hybrid DFT (HSE06) gives perovskite NaVF3 a calculated E_gap of 3.6 eV.

hybrid DFT (HSE06) gives MgB2C2 (space group Pnnm, #58) a calculated E_gap of 2.2 eV.

DFT (r2SCAN) predicts that Fe4As3P2S3 (space group P1, #1) has a calculated E_gap of 0.3 eV.

DFT (r2SCAN) gives Tl4(CO3)F2 (space group Cm, #8) a calculated E_gap of 2.4 eV.

DFT (r2SCAN) gives Zr3SbH (space group P6_3/mmc, #194) a calculated E_gap of 0.0 eV.

HSEsol gives Li5Te2Br (space group R3m, #160) a calculated E_gap of 3.5 eV.

DFT (r2SCAN) predicts that MgAl6P6Te (space group P6_3, #173) has a calculated E_gap of 2.4 eV.

r2SCAN+rVV10 gives UO2Cl2 (space group I4/mmm) a calculated E_gap of 1.7 eV.

DFT-PBE predicts that Li2NiMnO4 (space group P2/c, #13) has a calculated E_gap of 1.0 eV.

Measurements on Sb2O3 (Fd-3m) find a band gap of 4.2 eV (senarmontite). DD-RSH-CAM with spin-orbit coupling gives alpha-Sb2O3 a calculated E_gap of 5.2 eV.

rev-vdW-DF2 gives Cs2Se (space group P42/mnm) a calculated E_gap of 0.8 eV.

r2SCAN+rVV10 gives YBiTe3 (space group R-3m, #166) a calculated E_gap of 1.2 eV.

DFT (r2SCAN) gives LiLaPtIn3 (space group Cmcm, #63) (NM calculation) a calculated E_gap of 0.0 eV.

In the lab, AgNbO3 (phase not stated) shows a band gap of 2.8 eV (approximate). hybrid DFT (HSE06) predicts that AgNbO3 (space group R3c) has a calculated E_gap of 3.5 eV.

DFT (r2SCAN) gives Mg5Ag (space group P-6m2, #187) a calculated E_gap of 0.0 eV.

DFT-PBE predicts that KRuO4 (space group I41/a) has a calculated E_gap of 0.0 eV.